Simulation summary

With DFT (r2SCAN), we obtain for AsB3N2 (#156) a resistivity at 300 K of 27 μΩ cm.

With DFT (r2SCAN), we obtain for Au4PdSr (#187) a resistivity at 300 K of 13 μΩ cm.

Calculations on ZrTiAg (P4/nmm) with DFT (PBEsol) yield a resistivity at 300 K of 29 μΩ cm.

Calculations on BaCu4La (#191) (keeping the BaLaZn4 lattice) with DFT (PBEsol) yield a resistivity at 300 K of 48 μΩ cm.

With DFT (r2SCAN), we obtain for ZrNi4Ag (F-43m) (+2.4% biaxial strain in the (001) plane) a resistivity at 300 K of 14 μΩ cm.

Calculations on AlY2Zn (#123) with DFT (PBEsol) (remark: doubtful: two programs disagree under PBEsol) yield a resistivity at 300 K of 39 μΩ cm.

With DFT (r2SCAN), we obtain for GaSiTa4 (#97) (keeping the Zr4GaSi lattice) (remark: doubtful) a resistivity at 300 K of 122 μΩ cm.

With DFT (r2SCAN), we obtain for AlO2Pd (#166) a resistivity at 300 K of 4 μΩ cm.

With DFT (PBEsol), we obtain for Ni2CuAl2 (P3m1) a resistivity at 300 K of 11 μΩ cm.

Calculations on Al5CuW2 (#123) with DFT (r2SCAN) (remark: doubtful) yield a resistivity at 300 K of 21 μΩ cm.

Calculations on AsZr2 (#189) (keeping the Ti2As lattice) with DFT (PBEsol) yield a resistivity at 300 K of 94 μΩ cm.

With DFT (r2SCAN), we obtain for CMoNTi (#25) a resistivity at 300 K of 52 μΩ cm.

With DFT (PBEsol), we obtain for Ta2V2W (#166) (keeping the V2WMo2 lattice) a resistivity at 300 K of 14 μΩ cm.

Calculations on Sc2PSe (P4/mmm) (on the lattice of Sc2AsSe) with DFT (r2SCAN) yield a resistivity at 300 K of 22 μΩ cm.

With DFT (PBEsol), we obtain for AlGaZr (#129) a resistivity at 300 K of 25 μΩ cm.

With DFT (PBEsol), we obtain for Mo2NiRh (#25) (keeping the Mo2IrRh lattice) a resistivity at 300 K of 20 μΩ cm.

With DFT (r2SCAN), we obtain for Al2ZnZr (#123) a resistivity at 300 K of 7 μΩ cm.

Calculations on Ir2Ru (#164) with DFT (PBEsol) yield a resistivity at 300 K of 6 μΩ cm.

With DFT (r2SCAN), we obtain for AgAl5 (#12) (keeping the NiAl5 lattice) a resistivity at 300 K of 4 μΩ cm.

With DFT (PBEsol), we obtain for ordered ScCuGe0.5Sn0.5 (#156) (remark: doubtful) a resistivity at 300 K of 22 μΩ cm.

With DFT (r2SCAN), we obtain for IrNiSn4 (P4/mmm) a resistivity at 300 K of 12 μΩ cm.

Calculations on Ru3Co2Al5 (P4/mmm) with DFT (r2SCAN) yield a resistivity at 300 K of 10 μΩ cm.

Calculations on Sc2Zn (I4/mmm) with DFT (PBEsol) yield a resistivity at 300 K of 82 μΩ cm.

With DFT (PBEsol), we obtain for GaLa4PS2 (#10) (remark: doubtful) a resistivity at 300 K of 60 μΩ cm.